VHf2CN2 (P3m1)
functional: PBEsol
atomic volume: 11 A^3/atom

MoTiN2 (P-6m2)
functional: r2SCAN
formation energy: -1.1 eV/atom